{"compound": "Hf1 O4 Sr2", "space_group": "P42/ncm, #138", "method": "DFT-r2SCAN", "strongest Raman line [cm-1]": 591, "strongest Raman line percent of area": 16, "strongest Raman line efficiency [×10⁻⁹ per cm per sr]": 28, "total Raman efficiency [×10⁻⁹ per cm per sr]": 180, "mean electronic permittivity": 3.76}
{"compound": "LaAuO3", "space_group": "Pbcm", "method": "DFT-r2SCAN", "strongest Raman line [cm-1]": 655, "strongest Raman line percent of area": 39, "strongest Raman line efficiency [×10⁻⁹ per cm per sr]": 1100, "total Raman efficiency [×10⁻⁹ per cm per sr]": 2700, "mean electronic permittivity": 5.26}
{"compound": "Ge2SeS", "space_group": "P21/m", "method": "r2SCAN+rVV10 and r2SCAN", "strongest Raman line [cm-1]": 191, "strongest Raman line percent of area": 40, "strongest Raman line efficiency [×10⁻⁹ per cm per sr]": 24000, "total Raman efficiency [×10⁻⁹ per cm per sr]": 60000, "mean electronic permittivity": 11.80}
{"compound": "MgBeSi2P4", "space_group": "I-4", "method": "DFT-r2SCAN", "strongest Raman line [cm-1]": 311, "strongest Raman line percent of area": 28, "strongest Raman line efficiency [×10⁻⁹ per cm per sr]": 950, "total Raman efficiency [×10⁻⁹ per cm per sr]": 3400, "mean electronic permittivity": 8.33}
{"compound": "alpha-Pb3V2O8", "method": "DFT-r2SCAN", "strongest Raman line [cm-1]": 846, "strongest Raman line percent of area": 23, "strongest Raman line efficiency [×10⁻⁹ per cm per sr]": 570, "total Raman efficiency [×10⁻⁹ per cm per sr]": 2500, "mean electronic permittivity": 5.00}
{"compound": "LiNbO3-type ZnTiO3", "space_group": "R3c, #161", "method": "DFT-r2SCAN", "strongest Raman line [cm-1]": 580, "strongest Raman line percent of area": 26, "strongest Raman line efficiency [×10⁻⁹ per cm per sr]": 1200, "total Raman efficiency [×10⁻⁹ per cm per sr]": 4500, "mean electronic permittivity": 5.52}
{"compound": "Cd4 Se3 Te1", "space_group": "Pmm2, #25", "method": "r2SCAN+rVV10 and r2SCAN", "strongest Raman line [cm-1]": 105, "strongest Raman line percent of area": 27, "strongest Raman line efficiency [×10⁻⁹ per cm per sr]": 180, "total Raman efficiency [×10⁻⁹ per cm per sr]": 650, "mean electronic permittivity": 6.85}
{"compound": "chalcopyrite BeGeN2", "method": "DFT-r2SCAN", "strongest Raman line [cm-1]": 670, "strongest Raman line percent of area": 76, "strongest Raman line efficiency [×10⁻⁹ per cm per sr]": 510, "total Raman efficiency [×10⁻⁹ per cm per sr]": 680, "mean electronic permittivity": 4.93}
{"compound": "hexagonal antiperovskite Ba3SbN", "method": "r2SCAN+rVV10 and r2SCAN", "strongest Raman line [cm-1]": 57, "strongest Raman line percent of area": 50, "strongest Raman line efficiency [×10⁻⁹ per cm per sr]": 2500, "total Raman efficiency [×10⁻⁹ per cm per sr]": 5000, "mean electronic permittivity": 9.00}
{"compound": "Fe1 Ru1 Si1 Ti1", "space_group": "F-43m, #216", "method": "DFT-r2SCAN", "strongest Raman line [cm-1]": 294, "strongest Raman line percent of area": 70, "strongest Raman line efficiency [×10⁻⁹ per cm per sr]": 2000, "total Raman efficiency [×10⁻⁹ per cm per sr]": 2800, "mean electronic permittivity": 26.05}
{"compound": "B2 F2 O3 Pb1", "space_group": "P31m, #157", "method": "DFT-r2SCAN", "strongest Raman line [cm-1]": 139, "strongest Raman line percent of area": 40, "strongest Raman line efficiency [×10⁻⁹ per cm per sr]": 35, "total Raman efficiency [×10⁻⁹ per cm per sr]": 88, "mean electronic permittivity": 3.24}
{"compound": "CaTiN2", "space_group": "Pmmn", "method": "DFT-r2SCAN", "strongest Raman line [cm-1]": 844, "strongest Raman line percent of area": 28, "strongest Raman line efficiency [×10⁻⁹ per cm per sr]": 1900, "total Raman efficiency [×10⁻⁹ per cm per sr]": 6800, "mean electronic permittivity": 7.52}
{"compound": "CaCu5-type YFe5", "space_group": "P6/mmm, #191", "method": "DFT-r2SCAN", "strongest Raman line [cm-1]": 161}
{"compound": "LiMg(NH3)2(BH4)3", "space_group": "P63/m", "method": "DFT-r2SCAN", "strongest Raman line [cm-1]": 2404, "strongest Raman line percent of area": 23, "strongest Raman line efficiency [×10⁻⁹ per cm per sr]": 140, "total Raman efficiency [×10⁻⁹ per cm per sr]": 590, "mean electronic permittivity": 2.43}
{"compound": "Al6 F21 Na1 Rb2", "space_group": "C2, #5", "method": "DFT-r2SCAN", "strongest Raman line [cm-1]": 445, "strongest Raman line percent of area": 22, "strongest Raman line efficiency [×10⁻⁹ per cm per sr]": 3.1, "total Raman efficiency [×10⁻⁹ per cm per sr]": 14, "mean electronic permittivity": 1.87}
{"compound": "Ba1 O6 Pt1 Te1", "space_group": "P312, #149", "method": "DFT-r2SCAN", "strongest Raman line [cm-1]": 668, "strongest Raman line percent of area": 59, "strongest Raman line efficiency [×10⁻⁹ per cm per sr]": 510, "total Raman efficiency [×10⁻⁹ per cm per sr]": 870, "mean electronic permittivity": 4.02}